DFT results

Crystal	Space group	System	Functional	Remark	Result
gas-phase dissociation AlH2(NEtMe) → AlH(NEtMe) + H	-	-	r2SCAN-D4//ωB97X-D3(BJ)	not checked against measurements	bond dissociation energy at 0 K 3.44 eV
amorphous In-Zn-O with In:Zn = 5:1	-	O atom (bonded to 4 In; 3.10 Å from the defect) at interstitial H (charge -1; as a hydroxyl; nearest metals In at 2.5 Å, In at 2.6 Å, In at 2.6 Å, In at 2.7 Å and In at 3.0 Å)	r²SCAN	not checked against measurements; a learned potential made the glass; it may ionize in a larger cell; metals trap two of the electrons, and in HSE06 such forms are almost never as stable as charge +1; includes a lasting rearrangement of the glass; without the cell's charged background, about 0.2 eV higher per unit of positive charge; with the core hole its sign may differ	initial-state O 1s binding-energy shift (relative to its element's mean in the defect-free film) 0.22 eV; initial-state O 1s binding-energy shift (relative to the same atom without the defect) -0.43 eV
one H2 molecule on free-standing monolayer h-BN with a four-atom hole (one N and its three neighbours) whose 6 rim atoms are replaced by O	-	-	r2SCAN+rVV10	r2SCAN+rVV10 missed its lab check on the few such cases measured	energy relative to the free gas (at the transition state for passing through) 0.235 eV; adsorption energy (in its physisorption well, negative if bound) -0.072 eV; barrier to pass through the sheet from its physisorption well 0.31 eV
the reaction Ir(Cp)* → Ir* + (Cp)* on Si-terminated IrSi(011) (axes b < a < c)	-	-	harmonic transition-state theory on rev-vdW-DF2	this method missed its lab check on barriers; a much lower path may exist; DFT didn't follow the whole path	log10 of the forward rate constant in s⁻¹ (200 °C) -7.5; log10 of the forward rate constant in s⁻¹ (300 °C) -4.1; log10 of the forward rate constant in s⁻¹ (400 °C) -1.7; log10 of the backward rate constant in s⁻¹ (300 °C, per site at unit coverages) 8.3
gas-phase reaction In(NMe2)3 + H2S → In(NMe2)2(SH) + HNMe2	-	-	CCSD(T)//ωB97M-V	not checked against measurements; the reactants first form a complex; the barrier from the reactants' complex may be much higher	activation enthalpy at 298 K (one step, from separated reactants) -30.9 kJ/mol
gaseous ScI	-	name: scandium monoiodide	ωB97X-D3(BJ)	a ground state's spin is unsure	Hirshfeld charge on the Sc atom 0.28 e; Hirshfeld charge on the I atom -0.28 e; Hirshfeld spin population on the Sc atom 1.96; Hirshfeld spin population on the I atom 0.04
clean W(110)	-	reaction EtSH → C2H5S* + H* (by C-H scission; EtSH = ethanethiol), 1.13 nm² cell	r2SCAN+rVV10	not checked against measurements	reaction energy (from the separated reactants to the adsorbed products) -2.41 eV
alpha-quartz SiO2	-	Si vacancy neighboring a P-on-Si substitution (V_Si–P_Si), charge 0, spin 1/2, about C1 symmetry, nucleus: Si with 4 O at 1.61 to 1.62 Å, 3.11 Å from the atom with the most spin	r2SCAN on HSE06 geometries	-	net spin on the atom (in its Voronoi cell) 0.000 electrons
cubic Y2O3	Ia-3	H interstitial defect neighboring an Al-on-Y substitution (H_i–Al_Y), charge +1, C1 symmetry	HSE06 at r2SCAN's lattice	the structure may be metastable in r2SCAN	bond length H-O (at the defect) 0.980 Å; distance H···O (to the nearest acceptor that the defect's H faces) 1.842 Å; mean distance from Al to 4 O neighbours (for the defect's Al) 1.836 Å
borophosphosilicate glass (BPSG) with 3 B and 2 P atoms per 14 Si atoms (Si28B6P4O75 cell)	-	reaction P=O + HF → P(F)-OH of one molecule with one P=O bond, mean over 3 typical bonds	r2SCAN on r2SCAN+rVV10 geometries	the same calculation in r2SCAN+rVV10 missed its lab check on reaction energies; the glass is a bond-switching model	reaction energy (from the free gas and the empty glass, negative if favourable) -0.12 eV
NH2/NH-terminated a-Si3N4 (4.3 NH2 nm⁻², 4.3 NH nm⁻²)	-	etch step (*N)3Si(NH2) + H2O(g) → (*N)3Si(OH) + NH3(g) (H2O replacing NH2), at the Si that starts bonded to N at 1.73, N at 1.73, N at 1.79 and N at 1.79 Å, whose 1.73 Å bond breaks, 1.16 nm² cell	transition-state theory on r2SCAN+rVV10	this method missed its lab check on barriers; its edge-sharing tetrahedra may be unusually reactive; one patch of a glass that a learned potential made; one site of one small amorphous model; the surface is metastable, as it has a lower form	log10 of the rate of crossing the barrier in s⁻¹ (from the gas at 1 Torr, per free site, 250 °C) -4.3; log10 of the rate of crossing the barrier in s⁻¹ (from the gas at 1 Torr, per free site, 600 °C) -1.9; log10 of the rate constant of crossing the barrier in s⁻¹ (from the adsorbed state, 25 °C) -9.6; log10 of the rate constant of crossing the barrier in s⁻¹ (from the adsorbed state, 250 °C) -0.3; log10 of the rate constant of crossing the barrier in s⁻¹ (from the adsorbed state, 600 °C) 4.6
a-HfO2 (6.7 OH/nm²)	-	reaction SnCl4 → SnCl3* + Cl*, 1.19 nm² cell	optB88-vdW//r2SCAN+rVV10	r2SCAN+rVV10 missed its lab check on barriers; one patch of a glass that a learned potential made	activation barrier (from the adsorbed state) 0.87 eV; transition-state energy (relative to the separated reactants) -1.09 eV
InGaZnO4 quenched into the amorphous state at 270 K ps⁻¹	-	O atom (bonded to 2 In, 1 Ga and 1 Zn; 3.34 Å from the defect) at an O vacancy (charge 0; the missing O was bonded to 3 In and 1 Ga; nearest metals In at 1.5 Å, In at 2.1 Å, In at 2.4 Å, Ga at 2.8 Å and In at 3.7 Å)	LAK on r2SCAN geometries	such values missed their lab check; a learned potential made the glass	quadrupole coupling C_Q of ¹⁷O 3.17 MHz
reaction CCHC* → CHC* + C* on Ru(0001) precovered with 3.9 CO per nm²	-	1.02 nm² cell	harmonic transition-state theory on r2SCAN+rVV10//rev-vdW-DF2	the same calculation in rev-vdW-DF2 missed its lab check on clean surfaces' barriers	log10 of the forward rate constant in s⁻¹ (200 °C) 3.5; log10 of the forward rate constant in s⁻¹ (300 °C) 5.2; log10 of the forward rate constant in s⁻¹ (400 °C) 6.5; log10 of the backward rate constant in s⁻¹ (300 °C, per site at unit coverages) 1.9
amorphous mixed oxide of indium, gallium and zinc in the atomic proportions 1:4:1	-	Ga atom (neighbours O at 1.83, 1.85, 1.85 and 1.86 Å; nearest metal Ga at 3.12 Å; 4.41 Å from the defect) at an O vacancy (charge +1; the missing O was bonded to 1 In and 2 Ga; nearest metals Ga at 1.7 Å, Ga at 2.2 Å, In at 2.5 Å, Ga at 3.1 Å and Ga at 3.4 Å)	r²SCAN	a learned potential made the glass; this form is never the stable one in HSE06	net s spin on the atom (in its PAW sphere) 0.003 electrons; net p spin on the atom (in its PAW sphere) 0.004 electrons; net d spin on the atom (in its PAW sphere) 0.001 electrons
an O vacancy with added H near the interface of amorphous SiO2 on amorphous InGaZnO4	-	0.8 Å into the amorphous InGaZnO4 from interface 1	r²SCAN	one site in one model; one charge is only metastable; the passivant doesn't stay bonded at the defect; includes a wider rearrangement of the stack; the same calculation in HSE06 missed its lab check	transition level above valence band of amorphous InGaZnO4 (+3/+1) 1.70 eV
orthorhombic titanium silicide TiSi2	Fddd	random vacancies on the Si sublattice, 6.2 per 100 lattice sites, or 9% of the Si sites	GGA-PBEsol	-	density of states at the Fermi level 0.52 states/(eV atom)
gas-phase ion-pair formation e⁻ + HfCp2H → HfCp2⁺ + H⁻ + e⁻	-	-	PBE0-D3(BJ)//ωB97X-D3(BJ)	not checked against measurements	thermochemical threshold energy at 0 K 7.95 eV
monoclinic indium aluminum nitride InAl7N8	Cm	W interstitial defect (W_i), an ordered alloy	HSE	a lower state may be missing; spin-orbit coupling matters here, and is left out; less sure for a partly filled d or f shell; the host's gap may be too narrow; this method missed its lab check	transition level above valence band (+1/0) 4.18 eV; transition level below conduction band (+1/0) 0.37 eV
gas-phase reaction AlEt3(NMe3) → AlEt3 + NMe3	-	-	a collision-limit estimate on ωB97M(2)//PBE0-D3(BJ)	not checked against measurements	log10 of an upper bound on the high-pressure rate constant in s⁻¹ (200 °C) 6.7; log10 of an upper bound on the high-pressure rate constant in s⁻¹ (300 °C) 8.8; log10 of an upper bound on the high-pressure rate constant in s⁻¹ (400 °C) 10.3
single K atom on freestanding monolayer 1H-TaS2 with an O_S substitutional defect in the upper face	-	where it lands from above, in a periodic sheet of 48 atoms	rev-vdW-DF2	-	work function (on the atom's side) 4.88 eV
unsupported (011) nanosheet comprising 8 cationic layers of orthorhombic Pca21-Hf0.5Zr0.5O2	-	polar axis c, Hf and Zr in alternate planes, with 2 × (F⁻ added on the positive face and O replaced by F on the negative face) per 37 Å² cell, faces named by its polarization as cut	one-shot HSE06 on r2SCAN+rVV10 orbitals and geometries	not checked against measurements; the film left that phase as it relaxed, and what it became depends on the search	excess energy per surface area (mean of both faces, relative to the crystal and free HF and H2O at 0 K) 0.642 J/m²; energy relative to the bulk monoclinic (P21/c) phase and free HF and H2O at 0 K 253.9 meV per cation
protonic defect bonded to O at the (010) 180° domain wall of ferroelectric orthorhombic ZrO2 (space group Pca2₁)	-	with the tetragonal pattern reversed and the polar layers in register, which is locally Pbca, charge +1, defect at (0.25, 0.75, 0.25) of the non-polar parent's cell, 3-fold O site, one defect per 54 Å² of wall, wall moving with oxygen crossing the cation plane	r2SCAN on r2SCAN+rVV10 geometries	not checked against measurements; uncorrected for its images' field, which can attract the wall	barrier for the wall to step through the defect (easier direction) 0.681 eV; barrier for the wall to step through the defect (harder direction) 0.732 eV; highest overall climb for the wall to pass the defect (easier direction) 0.764 eV; highest overall climb for the wall to pass the defect (harder direction) 0.785 eV
the gas-phase dissociation ZrHF3⁺ → ZrHF2 + F⁺	-	-	ωB97M-V//ωB97X-D3(BJ)	not checked against measurements	dissociation energy at 0 K 13.46 eV